Formula	Space group	Case	Theory	Remark	Result
short-circuited TiN(111)/ZrO2(001)/TiN(111) capacitor with a polar Pca2_1 film and Ti-terminated electrodes	-	8 cation planes thick, rock-salt TiN strained to fit the film, abrupt single-domain model, polarization counted from cubic fluorite, with 1/2 O removed and 1/2 F added for each outermost cation at its top interface, polarized toward the top interface	PBEsol on r2SCAN+rVV10 geometries	not checked against measurements; a band edge is near the Fermi level in r2SCAN+rVV10, so carriers may spill into the film in the reference capacitor; electrons in the film probably pin an interface's barrier in the reference capacitor	top-contact Schottky barrier for electrons minus that of the stoichiometric contact 0.33 eV
hydroxylated monoclinic ZrO2(-111), with 4.5 bridging OH per nm²	-	reaction O-Zr(OMe)3* + H2O → O-Zr(OH)(OMe)2* + MeOH (co-reactant's ligand exchange; following O-H* + Zr(OMe)4 → O-Zr(OMe)3* + MeOH; the grafted Zr is bonded to two O of the surface), 1.33 nm² cell	HSE06-D3(BJ)//r2SCAN+rVV10	r2SCAN+rVV10 missed its lab check on barriers; a higher saddle may lie on the way; the barrier may be largely the molecule's release from another site	reaction barrier with respect to the adsorbed initial state 0.94 eV; ΔETS (vs. separated reactants) -0.16 eV; back-reaction barrier from the surface-bound products 0.33 eV; maximum rise in energy from any state to a later one on the full reaction and desorption profile 1.25 eV
bare (111)-oriented iridium surface	-	C atom (bonded to O and 2 C, and to Ir of the surface; C-O 1.40 Å, C-C 1.44 to 1.50 Å, C-surface Ir 2.19 Å) of intact adsorbed Ir(acac)3, coverage 0.63 per nm²	PBEsol ΔSCF on r2SCAN+rVV10 geometries	not checked against measurements	core-level C 1s binding-energy shift (relative to C bonded to O and 2 C in gaseous Ir(acac)3, after adding the adsorbate-free surface's work function) 0.03 eV
PdAl	P213, No. 198	Al_Pd–Pd_i defect pair, lowest such form found	PBEsol + dilute-defect thermodynamics with r2SCAN vibrations	not checked against measurements	base-10 logarithm of the equilibrium number of defects per lattice site at 400 °C in the stoichiometric compound -25.7; log10 of the equilibrium defect concentration per lattice site at 400 °C with 0.2 at.% excess Al -21.5; log10 of the equilibrium defect concentration per lattice site at 400 °C with 0.2 at.% excess Pd -29.8